First-principles data

rutile titanium(IV) oxide, Fe_Ti, 1/8 substitution
functional: r²SCAN
net spin moment of the cell: 4 μB
largest spin moment on one atom: 3.042 μB

ordered Ge0.125Sn0.875 in P-43m, V_Sn (q = 0) (next to 1 Ge and 3 Sn), 32-atom supercell
functional: PBE
density of states within about 0.4 eV of the Fermi level: 0.344 states/eV per atom

beta-trisilicon tetranitride(0001) surface, 4.4 Å slab
functional: PBE
electron affinity: 4.5 eV
expt.: Si3N4 (amorphous): electron affinity = 2.1 eV

rock-salt TaC in Fm-3m, (110) surface, 9.5 Å film
functional: PBEsol
remark: doubtful: it includes the strain energy of another functional's geometry
surface energy: 3.6 J/m2
expt.: TaC (phase not stated): mean surface energy = 1.29 J/m² (1373 K)

YSc2N3 in Immm, (010) surface, 9.4 Å film
functional: PBE
mean distance to the nearest neighbour: 2.234 Å
distance between the film's outermost nuclei: 7.093 Å
shortest distance between two atoms: 2.193 Å

PtGe2 in Pnnm
functional: PBEsol
formation energy: -0.4 eV/atom

lutetium gallium oxide Lu3GaO6 in R-3, Pb_Ga (site 2 of 2), 1/4 substitution
functional: r²SCAN
calculated widest gap near the Fermi level: 1.929 eV
calculated gap between filled and empty levels: 0.357 eV

R8 germanium in R-3, V_Ge (q = 0) (site 1 of 2), +1% biaxial strain in the (0001) plane, 32-atom supercell
functional: GFN1-xTB (tight binding)
density of states within about 0.4 eV of the Fermi level: 0.279 states/eV per atom

zinc tin nitride(11-20) surface in R3m, 8.5 Å slab
functional: PBE
electron affinity: 5.0 eV

zirconium molybdenum sulfide ZrMoS4 in P-6m2, Se_S (next to 3 Mo), 1/16 substitution
functional: LDA
remark: doubtful: it includes the strain energy of another functional's geometry
substitution energy: 0.3 eV

fluorite-type CoSi2 in Fm-3m, (311) surface, 9.6 Å film
functional: revPBE
density of states within about 0.2 eV of the Fermi level: 0.515 states/eV per atom

cubic palladium diselenide
functional: optB86b-vdW
density of states within about 0.4 eV of the Fermi level: 0.580 states/eV per atom

ordered Ti0.5Zr0.5O2 in P21
functional: r²SCAN
remark: doubtful
mean electron effective mass: 4.24 m_e

ordered Sc0.5Al0.5N(10-10) surface in R-3m, 4.4 Å slab
functional: PBE
calculated band gap: 0.2 eV

molybdenum platinum silicide MoPt2Si3 in Pmc21, Pt_Mo (q = 0), 24-atom host supercell, chemical potentials taken from the elemental phases
functional: PET-OMAD-S (machine-learned potential)
formation energy: 1.0 eV

Ni2CuAl3 in Cmmm, (010) surface, 18.4 Å film
functional: PBE
remark: doubtful: it includes the strain energy of another functional's geometry
surface energy: 1.4 J/m2

aluminum gallium arsenide Al2GaAs3 in Imm2, (010)-oriented surface, 18.3 Å slab
functional: RPBE
ionization energy: 5.0 eV

ordered Si0.125Ge0.875 in P-43m
functional: PBE
energy of mixing from Ge and Si in the Fd-3m structure: 9.302 meV/atom

Ba4Cl5F3 in Pm
functional: r2SCAN+rVV10
mean electron effective mass: 0.84 m_e

SnSTe, 2D sheet
functional: PBE+D3(BJ)
density of states within about 0.4 eV of the Fermi level: 0.400 states/eV per atom

zinc silicon nitride(11-20) surface in R3m, 7.6 Å slab
functional: LDA
ionization energy: 5.7 eV

sodium tellurate(IV) in P321
functional: HSE06@PBE
calculated band gap: 4.2 eV

GeBiSb3Te7 in P3m1, V_Sb (q = 0) (site 1 of 3), 36-atom supercell
functional: rev-vdW-DF2
mean outward shift of the defect site's first shell of neighbours: -0.027 Å
largest shift of a host atom: 0.192 Å

Ni-Al compound NiAl4 in R-3m
functional: MACE-MPA-0 (machine-learned potential)
volume: 15 Å³/atom